Li$_3$ErBi$_2$ in P$\bar{3}$m1 by SevenNet-0 (machine-learned potential) => Voigt–Reuss–Hill shear modulus 16.52 GPa, modulus of elasticity (Hill average) 43.92 GPa, elastic stiffness coefficient c$_{11}$ 73.24 GPa, elastic stiffness coefficient c$_{12}$ 32.86 GPa, elastic stiffness coefficient c$_{13}$ 28.83 GPa, elastic stiffness coefficient c$_{33}$ 60.05 GPa
delafossite CuInO$_2$ in R$\bar{3}$m, +2.25% shear strain between [0001] and [11-20] by HSE => mean NN distance 1.924 Å, minimum distance from O to its nearest neighbors 1.839 Å, longest O–X distance (X = first-shell neighbor) 1.839 Å
Pb$_2$Hf$_7$O$_{16}$ in R$\bar{3}$ by GGA-PBEsol (remark: doubtful) => harmonic mean of the directional hole effective masses 1.016 m₀
Pt$_3$Cu$_5$ in Cmmm by HSE => electronic DOS in a window of about ±0.2 eV centered on the Fermi energy 0.354 states/eV per atom
SrCd$_5$Bi$_4$ in P$\bar{3}$m1 by r²SCAN => electronic DOS in a window of about ±0.2 eV centered on the Fermi energy 0.231 states/eV per atom
Y2Mn2Ga2Ge in C2/m by GGA-PBEsol (remark: without LO-TO splitting) => highest phonon wavenumber at q = 0 (without LO–TO splitting) 336 cm⁻¹
Co$_7$SnAl$_4$ in P$\bar{3}$m1 by r²SCAN => electronic DOS in a window of about ±0.4 eV centered on the Fermi energy 0.584 states/eV per atom, DOS spin polarization near E$_F$ -52.87 %, largest atomic spin magnetic moment 1.771 Bohr magnetons
CoPt2Cu3 in Pmmm, +1.5% biaxial strain in the (001) plane by GGA-PBEsol => total magnetic moment per atom 0.40 μB per atom
PbCa$_3$O$_4$ in Pm$\bar{3}$m by RPA@r2SCAN => formation enthalpy -2.63 eV per atom
CaPdAl$_2$Ge in I4mm by optB86b-vdW => calculated bandgap 0.00 eV
Pd$_5$S in C2/m by r²SCAN => B$_0$ 157 GPa
PdS in P6$_3$/mmc, +2% biaxial strain in the (0001) plane by r²SCAN => softest optical mode frequency at q = 0 (negative if unstable) 71.88 cm⁻¹